First-principles data

PBEsol predicts that As substituting for S in Ag2CdSnS4 in I-42m (1 in 16) has a calculated energy gap between occupied and unoccupied states of 0.000 eV.